Calculated properties

the aqueous oxidation of the Ge-H bond of Ge(GeH3)2(OH)-H (a cluster model of germanium) by H2O2, 3 further explicit waters, etchant at 1 mol/L, one-step oxidation
functional: ωB97M-V/SMD//B3LYP-D4
remark: this method missed its lab check; probably too high, as this functional overestimates saddles with a long O-O bond
Gibbs energy of the transition state relative to the separated reactants (Ge-O forms, H-O forms, Ge-H breaks, O-O breaks and H transfer, 25 °C): 153.7 kJ/mol

zinc-blende boron nitride, vacancy-assisted diffusion of substitutional indium on boron sites, path: the lowest for long-range travel, charge -3
functional: DFT-PBEsol
remark: a rival form or path lies close; not checked against measurements
migration volume (positive if pressure raises the barrier): 0.3 Å^3
strain derivative of the migration barrier for biaxial strain in the (001) plane (tensile positive), minimum over orientations: -134 meV/%
strain derivative of the migration barrier for biaxial strain in the (001) plane (tensile positive), maximum over orientations: 186 meV/%
(∂E<sub>m</sub>/∂ε)_min over orientations, uniaxial stress along [110], tension positive: -116 meV/%
largest (most positive) strain coefficient of the migration energy among orientations, under uniaxial tension along [110]: 124 meV/%